DFT results

Q: What does PBEsol, with HSE06's band energies give for Al2GeSe (No. 122)?
A: The electron weighted mobility μw (mobility × DOS mass^(3/2)) is 120 cm²/(V s), the weighted hole mobility μ(m*_DOS/me)^(3/2) is 160 cm²/(V s), the basal-plane hole mobility (tetragonal, trigonal or hexagonal crystal) is 61 cm²/(V s), the electron mobility along [001] (tetragonal) or [0001] (trigonal or hexagonal) is 290 cm²/(V s) and the ambipolar charge-carrier mobility (μ_amb) is 91 cm²/(V s).

Task: estimate the r²SCAN, from the Fermi surface result for CsCl-type ZrIr.
Answer: ⟨ωp⟩ 7.50 eV

Q: What does r²SCAN's bands fitted to HSE06's (with spin-orbit coupling) give for CdS (cadmium sulfide) (No. 180)?
A: The band gap (+) or band overlap (−) of the band structure used, in HSE06 with SOC is 1.62 eV.

Task: estimate the r2SCAN meta-GGA result for AgZn3GaS5 (No. 1).
Answer: crystal density 4.36 g/cm3, decomposition energy ΔEd (compound minus competing phases) 13 meV/atom and energy of cohesion 3.32 eV atom⁻¹